| Compound | Space group | Case | Theory | Remark | Result |
|---|---|---|---|---|---|
| ordered Hf0.5Zr0.5WC | P3m1 | 2 + 2 superlattice | PET-MAD-S 1.6 (machine-learned potential) | - | volume 14.1 Å³ per atom |
| FeNiSeTe | P-6m2 | 2 + 2 superlattice | PET-OMat-S (machine-learned potential) | - | volume 17.6 Å³ per atom |
| EuCd2As2 | P-3m1 | - | RPBE | doubtful | density of states within about 0.4 eV of the Fermi level 0.040 states/eV per atom; spin polarisation near the Fermi level 62.96 % |
| MoVTe2Se2 | P3m1 | - | rev-vdW-DF2 | - | calculated band gap 0.00 eV |
| ordered PtS0.5Te0.5 | - | 2D sheet, two layers, turned 180°, S over Te | RPBE | - | density of states within about 0.2 eV of the Fermi level 0.473 states/eV per atom |
| ordered Hf0.5Ti0.5TaN2 | Pmm2 | 1 + 1 superlattice | GGA-PBE | - | formation energy -1.38 eV per atom |
| InGaS2 | - | sheet, two layers, turned 180°, S over In | PBE+D3(BJ) | - | binding energy of the two layers 0.281 J/m² |
| NaMgSb | P4/nmm | - | GGA-PBE | doubtful: it includes the strain energy of another functional's geometry | formation energy -0.52 eV per atom |
| HfCd2 | Fd-3m | - | PET-OMat-S (machine-learned potential) | - | formation energy 0.12 eV per atom |
| ordered Hf0.25Zr0.25Ti0.5N | P2/m | 2 + 2 superlattice | MACE-MPA-0 (machine-learned potential) | - | volume 10.9 Å³ per atom |
| LaPtGe | I41md | - | GGA-PBE | - | formation energy -1.10 eV per atom |
| SbAsSSeI2 | Pm | 1 + 1 superlattice | PBE+D3(BJ) | - | mean electron effective mass 0.28 electron masses |
| InScGaAlO6 | R3 | 2 + 2 superlattice | LDA | - | mean electron effective mass 0.35 electron masses |
| InGaAl2O6 | Pm | 2 + 2 superlattice | r²SCAN | doubtful: it includes the strain energy of another functional's geometry | formation energy -2.56 eV per atom |
| WSeTe | - | 2D sheet, two layers, parallel, Se over a hollow | r²SCAN+rVV10 | doubtful | ionization potential 4.05 eV |
| Hf2CN | C2/m | - | PET-MAD-S 1.6 (machine-learned potential) | - | volume 12.1 Å³ per atom |
| SnGeSTe | Pmc21 | - | r²SCAN | doubtful: it includes the strain energy of another functional's geometry | formation energy -0.17 eV per atom |
| VS2 | - | sheet, two layers, turned 180°, S over V | PBE+D3(BJ) | - | work function 5.96 eV |
| ordered Mg0.5Hg0.5Te | P3m1 | - | GGA-PBE | - | volume 36.0 Å³ per atom |
| NaAgAu2O2 | Cmme | 1 + 1 superlattice | SevenNet-l3i5 (machine-learned potential) | - | formation energy -0.42 eV per atom |
| MoTeSe | R3m | - | HSEsol | - | calculated band gap 0.97 eV |
| ordered K0.25Na0.25Li0.5Cl0.5I0.5 | R3m | 1 + 1 superlattice | PET-MAD-S 1.6+D3(BJ) (machine-learned potential) | - | volume 25.7 Å³ per atom |
| TaNbCN | P321 | 1 + 1 superlattice | LDA | - | density of states within about 0.4 eV of the Fermi level 0.388 states/eV per atom |
| Cu2ZnSnSe2S2 | C2 | 1 + 1 superlattice | GGA-PBEsol | - | density 5.265 g/cm³; mean distance to the nearest neighbour 2.334 Å; lattice constant a 7.779 Å; lattice constant b 11.06 Å; lattice constant c 5.509 Å; β of the conventional cell 134.8 ° |